Within DFT (PBEsol), HgZn5SeTe5 in P3m1 is found to have a single-crystal elastic constant C44 of 12.90 GPa.